{"formula": "Sr2Ag2MgO2Se2", "sg": "I4/mmm", "xc": "r²SCAN", "directionally averaged hole effective mass (harmonic mean) [mₑ]": 0.513, "Hill-averaged shear modulus G_H [GPa]": 42.77, "Hill-averaged Young's modulus [GPa]": 107.2, "elastic stiffness c11 [GPa]": 143.4, "elastic stiffness c12 [GPa]": 64.65}
{"formula": "Rb₂BaZn₂S₄", "sg": "P1", "xc": "GGA-PBEsol", "ΔE_f [eV atom⁻¹]": -1.21}
{"formula": "Fe₂CoPt₈", "sg": "C2/m", "xc": "EAM (force field)", "bulk elastic modulus [GPa]": 263}
{"formula": "ScNi₅", "sg": "P6/mmm", "xc": "r²SCAN", "magnetization M [μB per atom]": 0.31}
{"formula": "LiVIrAl", "sg": "F4̄3m", "xc": "HSE", "ΔE_f [eV atom⁻¹]": -0.74}
{"formula": "SrMgS₂O₈", "sg": "R3̄", "xc": "GGA-PBEsol", "elastic stiffness c33 [GPa]": 79.13, "elastic stiffness c44 [GPa]": 41.71, "ν (Hill average)": 0.240, "longitudinal acoustic velocity (polycrystalline average) [km s⁻¹]": 5.583, "isotropic aggregate V_S [km s⁻¹]": 3.267, "Debye temperature from elastic constants [K]": 475.5}
{"formula": "Ni₂Cu₂Sn₃", "sg": "Amm2", "xc": "DFT-LDA", "average volume per atom [Å3/atom]": 16.1}
{"formula": "ordered Cs₀.₇₅Na₀.₂₅Te", "sg": "Immm", "xc": "HSE", "theoretical minimum vertical band gap [eV]": 1.573}
{"formula": "PtAgCu₂", "sg": "P2/m", "xc": "PBEsol+SOC", "D(E) averaged from about 0.2 eV below to about 0.2 eV above E_F [states/eV per atom]": 0.362}
{"formula": "Pd₃Ni₂AgIn₂", "sg": "R3m", "xc": "optB88-vdW", "remark": "doubtful: it includes the strain energy of another functional's geometry", "ΔE_f [eV atom⁻¹]": -0.17}
{"formula": "MnTi₂Se₄", "sg": "C2/m", "case": "parallel spins", "xc": "GGA-PBEsol", "magnetization M [μB per atom]": 0.50}
{"formula": "YCo2NiGa4", "sg": "R-3m", "xc": "HISS", "D(E) averaged from about 0.2 eV below to about 0.2 eV above E_F [states/eV per atom]": 0.343}
{"formula": "YInCl6", "sg": "C2/m", "xc": "r2SCAN+D3(BJ)", "remark": "doubtful", "directionally averaged hole effective mass (harmonic mean) [mₑ]": 1.768}
{"formula": "Nb3In", "sg": "Pm-3n", "case": "+2% biaxial strain in the (001) plane, other dimensions held", "experimental value": "unstrained Nb3In (Pm-3n): band gap 0 eV (a metal, no gap)", "xc": "HSE", "theoretical electronic band gap [eV]": 0.00}
{"formula": "ordered ZnS₀.₅Se₀.₅", "sg": "R3m", "case": "at 3 GPa", "xc": "GLLB-SC", "directionally averaged hole effective mass (harmonic mean) [mₑ]": 0.336}
{"formula": "Fe₂WCSn", "sg": "P4/mmm", "case": "-2% (001) biaxial strain", "xc": "BLYP", "D(E) averaged from about 0.2 eV below to about 0.2 eV above E_F [states/eV per atom]": 0.609, "near-E_F spin polarization [%]": -38.31, "maximum local spin moment [μ_B]": 1.804}
{"formula": "CdHfO₃ (cadmium hafnate)", "sg": "R3̄", "case": "constrained to the ZnHfO₃ lattice", "xc": "HSE", "theoretical electronic band gap [eV]": 5.21}
{"formula": "GeC", "sg": "P3m1", "case": "-3% biaxial strain in the (0001) plane, other dimensions held", "xc": "GFN1-xTB (tight binding)", "remark": "doubtful: it relaxed to a cell whose proportions differ from the given one's by over 8%", "D(E) averaged from about 0.2 eV below to about 0.2 eV above E_F [states/eV per atom]": 0.201, "E(ε) − E(0) [meV atom⁻¹]": 29.90, "average in-plane stress (tensile positive) [GPa]": -12.97}
{"formula": "C₄Cl₆Ge₂O₄Ru", "sg": "P2₁/c", "case": "at 1 GPa", "xc": "r2SCAN+D3(BJ)", "theoretical minimum vertical band gap [eV]": 3.607}
{"formula": "TiTaO₄", "sg": "P2₁2₁2", "xc": "HSE", "magnetization M [μB per atom]": 0.17}
{"formula": "AlBiO3", "sg": "P-3m1", "xc": "r²SCAN", "directionally averaged hole effective mass (harmonic mean) [mₑ]": 1.372}
{"formula": "Sr₃HfGeO₇", "sg": "I4mm", "xc": "revTPSS", "remark": "doubtful", "directionally averaged hole effective mass (harmonic mean) [mₑ]": 1.469}
{"formula": "TiTaWCo", "sg": "F-43m", "xc": "HSE", "elastic stiffness c44 [GPa]": 88.71, "ν (Hill average)": 0.290, "longitudinal acoustic velocity (polycrystalline average) [km s⁻¹]": 5.268, "isotropic aggregate V_S [km s⁻¹]": 2.867, "Debye temperature from elastic constants [K]": 386.6}
{"formula": "CS₂ (carbon disulfide)", "sg": "Cmce", "case": "at 2 GPa", "xc": "HSE06+D3", "remark": "doubtful: two programs disagree under rVV10", "directionally averaged hole effective mass (harmonic mean) [mₑ]": 0.955}
{"formula": "Mg3Zn3S2Se4", "sg": "P3m1", "case": "at 2 GPa", "xc": "HSE", "theoretical electronic band gap [eV]": 2.99}
{"formula": "Pb2CdSeO6", "sg": "Fm-3m", "xc": "rev-vdW-DF2", "remark": "doubtful: the gap is so narrow that the bands may be inverted", "effective mass of electrons [mₑ]": 0.31}
{"formula": "GaAl₃N₃Sb", "sg": "Cm", "xc": "HSE", "theoretical electronic band gap [eV]": 0.00}
{"formula": "Hf₄V₂Ge₅", "sg": "Ibam", "xc": "PET-OMat-S (machine-learned potential)", "bulk elastic modulus [GPa]": 139}
{"formula": "ordered BaCuCrTe₀.₅S₂.₅", "sg": "Pm", "xc": "DFT-LDA", "magnetization M [μB per atom]": 0.50}
{"formula": "Sc₄AuAg₂Al", "sg": "R3̄m", "xc": "r²SCAN", "elastic stiffness c33 [GPa]": 172.7, "elastic stiffness c44 [GPa]": 34.06, "ν (Hill average)": 0.327, "longitudinal acoustic velocity (polycrystalline average) [km s⁻¹]": 4.672, "isotropic aggregate V_S [km s⁻¹]": 2.371, "Debye temperature from elastic constants [K]": 292.9}
{"formula": "C5H5NTe3", "sg": "P-1", "case": "+1.2% biaxial strain in the (001) plane", "xc": "r2SCAN+D3(BJ)", "E(ε) − E(0) [meV atom⁻¹]": 0.338, "average in-plane stress (tensile positive) [GPa]": 0.177}
{"formula": "LiGaO₂ (lithium gallate)", "sg": "P6₃/mmc", "experimental value": "LiGaO2 (orthorhombic, point group mm2, Pna21): density 4.187 g/cm³ (single crystal)", "xc": "GGA-PBEsol", "ρ [g/cm3]": 4.163, "nearest-neighbor distance averaged over all atoms [Å]": 1.826, "lattice parameter a [Å]": 2.992, "length of lattice vector c [Å]": 11.18, "average nearest-neighbor distance at the 2-coordinate Li site [Å]": 1.764}